[PBEsol+DMFT] tetragonal CrAu₈ (I4/mmm): largest screened d-shell local moment in the paramagnetic phase = 4.480 Bohr magnetons, largest instantaneous d-shell moment m_inst = 4.542 Bohr magnetons
[PBEsol+DMFT] CoPdNi2 (R3m), -1.2% biaxial strain in the (0001) plane: largest screened d-shell local moment in the paramagnetic phase = 1.166 Bohr magnetons, largest instantaneous d-shell moment m_inst = 1.746 Bohr magnetons, quasiparticle mass enhancement 1/Z = 2.579
[PBEsol+DMFT] rhombohedral NiO (R-3m), -2.25% [11-20] uniaxial strain: largest screened d-shell local moment in the paramagnetic phase = 1.876 Bohr magnetons, largest instantaneous d-shell moment m_inst = 1.907 Bohr magnetons
[PBEsol+DMFT] LiVCoAl (F-43m), +2.4% biaxial strain in the (001) plane, other dimensions held: largest screened d-shell local moment in the paramagnetic phase = 0.052 Bohr magnetons, largest instantaneous d-shell moment m_inst = 1.966 Bohr magnetons
[PBEsol+DMFT] wolframite InNbO₄: largest screened d-shell local moment in the paramagnetic phase = 0.000 Bohr magnetons, largest instantaneous d-shell moment m_inst = 1.355 Bohr magnetons
[PBEsol+DMFT] L12 FePt₃ (Pm-3m), +3% [110] uniaxial strain (remark: not the ground state): largest screened d-shell local moment in the paramagnetic phase = 2.925 Bohr magnetons, largest instantaneous d-shell moment m_inst = 3.059 Bohr magnetons
[PBEsol+DMFT] hexagonal La₂Ni₂SiAs (P-6m2): largest screened d-shell local moment in the paramagnetic phase = 0.076 Bohr magnetons, largest instantaneous d-shell moment m_inst = 1.020 Bohr magnetons, quasiparticle mass enhancement 1/Z = 1.198
[PBEsol+DMFT] NbWSi2C4 (P3m1): largest screened d-shell local moment in the paramagnetic phase = 0.049 Bohr magnetons, largest instantaneous d-shell moment m_inst = 1.629 Bohr magnetons, quasiparticle mass enhancement 1/Z = 1.025
[PBEsol+DMFT] cubic CrTe₂ (Pa-3): largest screened d-shell local moment in the paramagnetic phase = 3.741 Bohr magnetons, largest instantaneous d-shell moment m_inst = 3.916 Bohr magnetons
[PBEsol+DMFT] tetragonal TiIrGeSi (P4mm): largest screened d-shell local moment in the paramagnetic phase = 0.112 Bohr magnetons, largest instantaneous d-shell moment m_inst = 1.590 Bohr magnetons, quasiparticle mass enhancement 1/Z = 1.070
[PBEsol+DMFT] NbFeNiGa (I-4m2): largest screened d-shell local moment in the paramagnetic phase = 0.976 Bohr magnetons, largest instantaneous d-shell moment m_inst = 1.909 Bohr magnetons, quasiparticle mass enhancement 1/Z = 2.123
[PBEsol+DMFT] Sr2Cr3As2O2 (I-4m2), at 4 GPa: largest screened d-shell local moment in the paramagnetic phase = 3.535 Bohr magnetons, largest instantaneous d-shell moment m_inst = 3.772 Bohr magnetons
[PBEsol+DMFT] Li2MnSnSe4 (I-4): largest screened d-shell local moment in the paramagnetic phase = 4.808 Bohr magnetons, largest instantaneous d-shell moment m_inst = 4.828 Bohr magnetons
[PBEsol+DMFT] orthorhombic ordered Zr₀.₅Ti₂.₅GaN (Amm2): largest screened d-shell local moment in the paramagnetic phase = 0.136 Bohr magnetons, largest instantaneous d-shell moment m_inst = 1.582 Bohr magnetons, quasiparticle mass enhancement 1/Z = 1.179
[PBEsol+DMFT] trigonal Ni₂Ga₂Ge (P-3m1): largest screened d-shell local moment in the paramagnetic phase = 0.014 Bohr magnetons, largest instantaneous d-shell moment m_inst = 0.968 Bohr magnetons, quasiparticle mass enhancement 1/Z = 1.115
[PBEsol+DMFT] monoclinic WNbRuCu (P2/m): largest screened d-shell local moment in the paramagnetic phase = 0.091 Bohr magnetons, largest instantaneous d-shell moment m_inst = 1.718 Bohr magnetons, quasiparticle mass enhancement 1/Z = 1.084